Crystal	Symmetry	Method	Result
In2VTe4	P-3m1	HSE06	calculated least direct gap 1.13 eV; calculated band gap with spin-orbit coupling 1.12 eV
Cs₂Mg₃Te₄	#72	HSE06	calculated least direct gap 3.40 eV
La₂NiMnO₆	#2	PBE0	calculated least direct gap 3.49 eV; density 6.64 g/cm³; energy above competing phases 87 meV/atom
NaAgF₄	#140	r2SCAN	calculated least direct gap 1.86 eV